Simulation summary

Cs2GeCl4 in Cmcm | r2SCAN+rVV10 | shear elastic modulus 7 GPa | Young's modulus 19 GPa
ZrCoBe in P63/mmc | r2SCAN+rVV10 | shear elastic modulus 45 GPa | Young's modulus 120 GPa
CdSnTe2 in P3m1 | r²SCAN | electronic part of the relative permittivity at the r²SCAN level 12.92
Zr2Ta2O9 in Pm | HSE06 | theoretical lowest direct bandgap 4.63 eV | energy relative to competing phases 14 meV per atom
BeSiB2O6 (110) in Fdd2 | r²SCAN | surface energy 1.15 J/m²
zinc tin diphosphide in Pmc21, start: r²SCAN, carriers: holes | G₀W₀@r2SCAN | minimum directional hole effective mass (G₀W₀) 0.48 mₑ | mh* (G0W0, heaviest direction) 0.96 mₑ | assured hole density-of-states effective mass (G0W0) 0.62 mₑ | Nv*K* (holes, G_0W_0) 0.9 | assured Fermi surface complexity factor for holes from G0W0 0.9
Ag2Bi2WO7 in Cc | HSE06 | theoretical band gap Eg 2.63 eV
YAg2Zn2V3O12 in I41/acd, (110) surface | r²SCAN | surface energy 0.79 J/m²
face-centered cubic cobalt metal (111) | r²SCAN | surface energy 2.41 J/m² [observed: Co (Fm-3m): mean surface energy = 2.282 J/m² (high temperature, near melting point)]
Na2Al2GeSb in P4mm | vdW-DF3-opt2 | net magnetization 0.00 μB per atom
yttrium nickelate in P21/c | r2SCAN+U | volume per atom 10.6 Å³ per atom
IrAl4 in Cmmm | r²SCAN | ΔHf -0.53 eV/atom